DFT results

CaMgTl2BrCl5 (space group P1), at 4 GPa by DFT-PBEsol -> static relative permittivity 13
Cd₃S₃SeZn (space group P3m1), external pressure of 1 GPa by SG4 (remark: doubtful) -> static relative permittivity 10
LiMgO₂Rb (space group C2/m) by DFT (r2SCAN) -> static relative permittivity 9
monoclinic Cu₂S₃Si by DFT-PBEsol (remark: doubtful) -> static relative permittivity 11
KLi2SbS4 (space group I-42m), +1.5% shear strain between [110] and [001] by DFT-PBEsol -> static relative permittivity 8
GaO₄V (space group Cmcm) by r2SCAN+D3(BJ) -> static relative permittivity 10
AgK₃O₂Rb₂Te (space group Pmm2), +2% equibiaxial strain in (100) by DFT-PBEsol -> static relative permittivity 8
Cs2NaInBr6 (space group Fm-3m) by r2SCAN+D3(BJ) -> static relative permittivity 8
Ca₄OPSb (space group I4mm) by DFT-PBEsol (remark: doubtful) -> static relative permittivity 23
GaGeNaS₃Se (space group P1) by DFT-PBEsol -> static relative permittivity 9
AuCs₂CuSe₂ (space group C2/m) by DFT-PBEsol -> static relative permittivity 8
Bi₂Ca₂CsRb (space group P4mm) by DFT-PBEsol (remark: doubtful) -> static relative permittivity 12
CuInOS (space group C2/m) by r2SCAN+D3(BJ) (remark: doubtful) -> static relative permittivity 10
Mg3Hf2TiIr3Al3 (space group Imm2), +1.5% biaxial strain in the (001) plane by DFT (r2SCAN) -> static relative permittivity 36
LaO₆Sr₂Ta (space group C2/m) by DFT (r2SCAN) -> static relative permittivity 47; vs measured: Sr(La0.5Ta0.5)O3 (alloy, P21/c): static permittivity 27.1 (ceramic, at 8.4 GHz)
AlCuSe₃Zn (space group Cm) by DFT-PBEsol (remark: doubtful) -> static relative permittivity 11
O₆Ta₂Zn (space group P4₂/mnm) by DFT (r2SCAN) -> static relative permittivity 39; vs measured: O6Ta2Zn (Pbcn): static permittivity 38 (ceramic, 298 K)
ordered Al₀.₅In₀.₅O (space group I4mm) by DFT-PBEsol -> static relative permittivity 10
MoN₂Zn (space group P6₃/mmc) by DFT-PBEsol -> static relative permittivity 33
Na₂S₂Se₂SiZn (space group Fmm2), -1.2% equibiaxial strain in (010) by DFT-PBEsol -> static relative permittivity 7
GeMgP₂ (space group I4̄2d), +2.4% [001] uniaxial strain by DFT-PBEsol -> static relative permittivity 12
HfO₆Sn₂ (space group P3̄1m), -1.2% [0001] uniaxial strain by N12 -> static relative permittivity 17
Li₃SSe₃Ta (space group Cm) by DFT-PBEsol -> static relative permittivity 8
BrCl₂K (space group R3̄m) by DFT-PBEsol -> static relative permittivity 6
AuBiNaRb (space group Ama2) by DFT (r2SCAN) (remark: doubtful) -> static relative permittivity 17
Ba₃OS₃SeSi (space group R3m) by r2SCAN+D3(BJ)-ATM -> static relative permittivity 12
CaIInO₂ (space group C2/m) by r2SCAN+D3(BJ)-ATM -> static relative permittivity 9
AuRbS₂ (space group Pmmm), in the KAuS₂ lattice by DFT-PBEsol (remark: doubtful) -> static relative permittivity 9
orthorhombic Bi₂O₅Si (space group Cmc2₁), ε = -3% along [100], all other strain components zero by DFT (r2SCAN) -> static relative permittivity 36; vs measured: unstrained Bi2O5Si (orthorhombic, Cmc21): static permittivity 30
S₂SeY₂ (space group C2/m) by DFT-PBEsol -> static relative permittivity 17
F₂HTl (space group R3̄m), +0.5% [0001] uniaxial strain by DFT-PBEsol (remark: doubtful: two programs disagree under PBEsol) -> static relative permittivity 15
GaInLi₂Te₄ (space group I4̄) by DFT-PBEsol -> static relative permittivity 10